With PBEsol, we obtain for the FeCo2Si(110) surface in Fm-3m (7.8 Å thick film) a net magnetic moment μ of 1.24 μB/atom.
With r2SCAN, we obtain for VSe2 in P-3m1 (remark: not the ground state) a net magnetic moment μ of 0.34 μB/atom.
With WC, we obtain for LiCo3Fe3Si3Ge in R3m a net magnetic moment μ of 0.53 μB/atom.
Calculations on a freestanding sheet of FeOCl in Pmmn (1L) with LDA+U (remark: not the ground state) yield a net magnetic moment μ of 1.67 μB/atom.
Calculations on the CdCoAs(100) surface in P4/nmm (4.0 Å thick film) with PBEsol yield a net magnetic moment μ of 0.26 μB/atom.
Calculations on the Cu2AuTi(110) surface in P4/mmm (8.9 Å thick film) with PBEsol yield a net magnetic moment μ of 0.09 μB/atom.
Calculations on a freestanding sheet of CdCl2-type NiCl2 (2-layer stack) with PBE+D3(BJ) yield a net magnetic moment μ of 0.67 μB/atom.
Calculations on the PtMnSb(110) surface in F-43m (8.8 Å thick film) with PBE yield a net magnetic moment μ of 1.35 μB/atom.
With PBE, we obtain for NbTaTi2O8 in Immm a net magnetic moment μ of 0.10 μB/atom.
Calculations on a slab cut parallel to the (001) plane of PdCo (roughly 9 Å in thickness, a {311} face of the cubic parent, outermost palladium substituted with platinum) with PBEsol yield a net magnetic moment μ of 1.16 μB/atom.
Calculations on the Co(111) surface in Fm-3m (4.1 Å thick film) with PBE yield a net magnetic moment μ of 1.67 μB/atom.
With PBEsol, we obtain for the NiPdCoFe3(010) surface in Amm2 (3.6 Å thick film) a net magnetic moment μ of 1.93 μB/atom.
Calculations on the NaCl-type CeTe(001) surface (12.5 Å thick film) with PBEsol yield a net magnetic moment μ of 0.52 μB/atom.
With r2SCAN, we obtain for the AgCo(11-20) surface in P-6m2 (6.7 Å thick film) a net magnetic moment μ of 0.92 μB/atom.
With PBEsol, we obtain for the Ni(110) surface (4.9 Å thick film) a net magnetic moment μ of 0.67 μB/atom.
Calculations on Co4C in Pm-3m with PW91 yield a net magnetic moment μ of 1.15 μB/atom.